DFT results

Within revPBE, the tetragonal HfTa2O6 (100) surface in I4/mmm (thickness t = 3.5 Å) (remark: doubtful: it includes the strain energy of another functional's geometry) is found to have a specific surface energy of 0.52 J/m2. The (11-20) surface of LiCuClBr in P3m1 (3.9 Å film) was studied in WC (remark: doubtful: it includes the strain energy of another functional's geometry), where its specific surface energy equals 0.23 J/m2. The (001) surface of rock-salt LuS in Fm-3m (8.0 Å film) was studied in DFT (PBEsol), where its specific surface energy equals 0.65 J/m2. The (110) surface of rock-salt CsF in Fm-3m (17.1 Å film) was studied in DFT (PBE) (remark: doubtful: it includes the strain energy of another functional's geometry), where its specific surface energy equals 0.22 J/m2. the trigonal PtSeTe (11-20) surface in P3m1 (thickness t = 9.8 Å) was studied in DFT (PBE) (remark: doubtful: it includes the strain energy of another functional's geometry), where its specific surface energy equals 0.79 J/m2. Within PET-OMat-S (machine-learned potential), the monoclinic IrCoGeSi (001) surface in P21 (thickness t = 4.7 Å) is found to have a specific surface energy of 1.14 J/m2. Within RPBE, the tetragonal LiBGeO4 (100) surface in I-4 (thickness t = 9.1 Å) (remark: doubtful: it includes the strain energy of another functional's geometry) is found to have a specific surface energy of 1.44 J/m2. Within SCAN, the rhombohedral ordered Cd0.2Zn0.8Se (11-20) surface in R3m (thickness t = 6.1 Å) (remark: doubtful: it includes the strain energy of another functional's geometry) is found to have a specific surface energy of 0.42 J/m2.